Relaxed structures from a DFT study of the aqueous equilibrium [Cu(C2H3O2)2]⁻ + C2H3O2⁻ ⇌ [Cu(C2H3O2)3]²⁻; ligand, in any protonation state: acetate

They can include metastable forms and fragments. Learned potentials proposed many of the starting structures.

A dissolved species (6 C, 1 Cu, 9 H and 6 O atoms, charge -2, singlet), relaxed in B3LYP-D4 in a continuum of water:
22
pbc="F F F"
Cu 0.791 -0.088 0.788
O -0.674 0.206 2.024
C -1.757 -0.48 1.982
C -2.871 -0.011 2.901
O -1.941 -1.459 1.225
H -3.388 0.831 2.411
H -3.603 -0.809 3.08
H -2.468 0.357 3.855
O 0.765 1.9 -0.331
C -0.193 2.325 -1.051
C -1.403 1.415 -1.23
O -0.203 3.46 -1.601
H -1.088 0.371 -1.375
H -2.031 1.738 -2.071
H -2.007 1.449 -0.309
O 2.4 -0.852 0.009
C 2.381 -1.38 -1.16
C 3.729 -1.799 -1.719
O 1.344 -1.534 -1.843
H 4.228 -0.903 -2.128
H 3.615 -2.531 -2.529
H 4.375 -2.205 -0.928

A dissolved species (6 C, 1 Cu, 9 H and 6 O atoms, charge -2, singlet), relaxed in B3LYP-D4 in a continuum of water:
22
pbc="F F F"
Cu -0.358 0.543 0.497
O -0.157 -0.621 2.031
C 0.928 -1.048 2.569
C 2.245 -0.478 2.074
O 0.928 -1.927 3.461
H 2.149 0.593 1.844
H 2.517 -0.993 1.139
H 3.047 -0.639 2.806
O -0.905 2.116 -0.507
C -2.084 2.223 -1.002
C -2.339 3.477 -1.82
O -2.985 1.368 -0.857
H -3.4 3.58 -2.079
H -1.747 3.424 -2.749
H -2 4.366 -1.268
O 0.759 -0.469 -1.189
C 1.105 -1.691 -1.242
C 0.187 -2.733 -0.615
O 2.181 -2.089 -1.767
H 0.59 -3.002 0.375
H -0.833 -2.35 -0.477
H 0.168 -3.648 -1.224

A dissolved species (6 C, 1 Cu, 9 H and 6 O atoms, charge -2, singlet), relaxed in B3LYP-D4 in a continuum of water:
22
pbc="F F F"
Cu 0.296 -0.125 -0.671
O -1.6 0.288 -1.653
C -2.572 0.622 -0.901
C -3.905 0.901 -1.583
O -2.484 0.759 0.348
H -4.073 0.206 -2.419
H -4.741 0.847 -0.873
H -3.874 1.922 -2.002
O 0.197 -2.013 -0.114
C 0.225 -2.469 1.084
C 0.359 -1.462 2.213
O 0.143 -3.693 1.34
H 1.272 -0.864 2.065
H 0.396 -1.954 3.194
H -0.493 -0.765 2.183
O 3.062 2.897 -0.789
C 2.531 1.774 -0.627
C 3.35 0.619 -0.077
O 1.298 1.551 -0.907
H 4.396 0.909 0.087
H 3.306 -0.233 -0.773
H 2.911 0.281 0.875

A dissolved species (6 C, 1 Cu, 9 H and 6 O atoms, charge -2, singlet), relaxed in B3LYP-D4 in a continuum of water:
22
pbc="F F F"
Cu 0.335 0.399 -0.689
O -0.831 0.107 1.189
C -1.876 -0.604 1.05
C -2.682 -0.899 2.309
O -2.258 -1.09 -0.048
H -2.732 -0.012 2.958
H -3.697 -1.247 2.069
H -2.168 -1.694 2.875
O -0.445 2.024 -1.46
C -0.419 3.211 -0.974
C 0.393 3.435 0.291
O -1.042 4.165 -1.495
H -0.116 2.937 1.132
H 0.497 4.504 0.52
H 1.387 2.973 0.193
O 1.598 -1.095 -0.624
C 1.683 -1.958 -1.569
C 2.664 -3.094 -1.336
O 1.005 -1.918 -2.62
H 3.615 -2.707 -0.942
H 2.844 -3.665 -2.256
H 2.245 -3.772 -0.574

A dissolved species with 12 outer waters (6 C, 1 Cu, 33 H and 18 O atoms, charge -2, singlet), relaxed in B3LYP-D4 in a continuum of water:
58
pbc="F F F"
Cu 0.879 -1.057 0.694
O -0.627 -0.82 1.836
C -1.868 -0.843 1.513
C -2.83 -0.338 2.562
O -2.283 -1.23 0.396
H -2.808 0.763 2.545
H -3.855 -0.671 2.36
H -2.511 -0.661 3.563
O 0.585 0.733 -0.917
C -0.6 1.185 -1.034
C -1.391 0.791 -2.262
O -1.123 1.959 -0.186
H -1.208 -0.261 -2.514
H -1.038 1.402 -3.109
H -2.465 0.968 -2.123
O 2.594 -1.536 -0.013
C 2.736 -2.279 -1.046
C 4.123 -2.36 -1.638
O 1.785 -2.896 -1.585
H 4.235 -1.519 -2.343
H 4.261 -3.296 -2.195
H 4.893 -2.254 -0.862
O 0.376 0.76 3.83
H 1.333 0.525 3.834
H -0.031 0.124 3.196
O -3.691 2.639 0.273
H -3.546 2.941 1.196
H -2.776 2.393 -0.018
O 1.982 0.339 -3.275
H 1.72 -0.53 -3.648
H 1.47 0.42 -2.437
O 2.213 2.391 0.503
H 1.624 2.725 1.205
H 1.622 1.786 -0.017
O -0.993 -2.909 -1.379
H -1.37 -2.26 -0.739
H -0.014 -2.819 -1.33
O -0.185 2.892 2.172
H 0.038 2.146 2.78
H -0.47 2.47 1.321
O 3.999 0.454 1.294
H 3.65 -0.306 0.776
H 3.407 1.202 1.034
O 3.048 -0.002 3.807
H 3.439 0.167 2.909
H 3.612 0.488 4.424
O -4.666 0.078 -0.346
H -4.407 0.989 -0.081
H -3.878 -0.46 -0.11
O 1.314 -2.247 -4.244
H 1.548 -2.602 -3.359
H 0.333 -2.326 -4.273
O -1.466 -2.504 -4.02
H -1.795 -3.343 -4.377
H -1.378 -2.656 -3.042
O -2.809 3.484 2.845
H -1.848 3.332 2.66
H -2.887 4.437 2.998

A dissolved species with 12 outer waters (6 C, 1 Cu, 35 H and 19 O atoms, charge -2, singlet), relaxed in B3LYP-D4 in a continuum of water:
61
pbc="F F F"
Cu -0.104 -0.752 0.086
O -0.261 -0.798 2.088
C -1.26 -0.337 2.742
C -2.525 -0.015 1.983
O -1.207 -0.115 3.982
H -3.376 0.12 2.662
H -2.363 0.922 1.427
H -2.743 -0.802 1.248
O 1.99 -0.682 -0.6
C 2.318 0.253 -1.393
C 2.197 1.69 -0.926
O 2.727 0.044 -2.574
H 3.075 2.269 -1.246
H 1.313 2.137 -1.406
H 2.075 1.754 0.162
O -0.989 0.388 -1.366
C -1.175 0.031 -2.572
C -1.447 1.121 -3.584
O -1.105 -1.171 -2.958
H -0.479 1.573 -3.859
H -1.915 0.72 -4.491
H -2.071 1.913 -3.148
O -0.567 -2.806 -0.879
H -0.775 -2.309 -1.713
H 0.357 -3.145 -0.971
O -1.918 2.541 4.303
H -1.557 2.877 5.137
H -1.742 1.572 4.321
O 2.435 -4.007 -3.72
H 1.815 -4.712 -3.961
H 1.984 -3.163 -3.989
O 1.209 0.091 5.188
H 1.1 0.533 6.043
H 0.294 -0.003 4.81
O -1.336 2.876 -0.306
H -0.882 2.874 0.571
H -1.177 1.987 -0.705
O -2.326 -3.669 1.033
H -2.601 -4.561 0.78
H -1.704 -3.387 0.321
O 2.108 -3.369 -1.013
H 2.196 -2.384 -0.967
H 2.288 -3.614 -1.949
O 2.411 1.999 -4.452
H 2.117 1.502 -5.23
H 2.545 1.308 -3.755
O -0.135 3.072 2.178
H -0.774 2.931 2.912
H 0.586 2.423 2.352
O -4.019 2.989 0.177
H -3.044 2.963 -0.003
H -4.34 3.755 -0.32
O 1.813 1.132 2.66
H 1.262 0.418 2.285
H 1.77 0.942 3.621
O 1.341 -1.593 -4.26
H 0.43 -1.518 -3.903
H 1.876 -1.044 -3.635
O 1.612 -2.28 3.522
H 1.73 -1.682 4.281
H 0.949 -1.799 2.977
